reaction intermediate of IrF₆ + SiCl₄ → IrClF₅ + SiCl₃F (ligand exchange, gas phase), quartet, whose only reacting bonds are the old Ir-F and the new Si-F; ωB97X-D3(BJ); Si-F distance (bond that the reaction forms) 1.65 Å; Si-F Mayer bond order (bond that the reaction forms) 0.86
amorphous In-Ga mixed oxide with a molar In-to-Ga ratio of 3:1, O atom (bonded to 3 In and 1 Ga; to 4 In without the defect; 3.76 Å from the defect) at an O vacancy (charge +2; the missing O was bonded to 3 In and 1 Ga; nearest metals Ga at 1.9 Å, In at 2.3 Å, In at 2.5 Å, In at 2.5 Å and In at 3.4 Å); LAK on r2SCAN geometries (remark: such values missed their lab check; a learned potential made the glass; includes a lasting rearrangement of the glass); quadrupole coupling C_Q of ¹⁷O 3.34 MHz